Simulation summary

- ZnAuLa2 in P4/mmm: PET-OMat-S (machine-learned potential) compression modulus 51 GPa
- half-Heusler NiErSb in F-43m: GGA-PBEsol net spin moment 0.94 μB/atom
- (11-20)-oriented Zr3Hf surface in P-6m2, 6.4 Å film: GGA-PBEsol workfunction 3.34 eV
- LiI in Fm-3m: GGA-PBEsol a-axis length 5.902 Å, mass per unit volume 4.324 g/cm^3, mean distance to the closest neighbouring atom 2.951 Å, mean interatomic distance between lithium and its 6 nearest neighbouring atoms 2.951 Å [experiment: a = 6.04 Å, density = 4.061 g/cm³ (single crystal, 298 K)]
- (001)-oriented α-SrSi2 surface, 9.7 Å film: r²SCAN+D4 surface formation energy 1.02 J/m2
- Al2GaAsSb2 in P3m1: PET-OMat-S (machine-learned potential) atomic volume 27.8 A^3/atom
- (010)-oriented Ga5As4Sb surface in Cm, 8.1 Å film: GGA-PBEsol ionization energy 4.86 eV
- (100)-oriented NbAsP surface in C2/m, 4.0 Å film: GGA-PBEsol workfunction 4.45 eV
- scheelite HfGeO4, Bi dopant on a Ge site (Bi_Ge), 1 in 4: HSE03 computed largest Eg near the Fermi energy 2.702 eV, computed occupied-unoccupied gap 0.743 eV, net spin magnetization integrated over the cell 1 μB, maximum local spin moment 0.170 μB
- WCu2P2Cl2, 2D sheet: GGA-PBE (remark: doubtful) electron affinity χ 3.71 eV
- W2GeSi in P-6m2, (11-20) surface, 7.8 Å film: PET-OMat-S (machine-learned potential) surface formation energy 2.02 J/m2
- Sb4Se3Te3 in Pm, 2D sheet, 1 layer: PBE+D3 (remark: doubtful: it includes the strain energy of another functional's geometry) E_f -0.12 eV per atom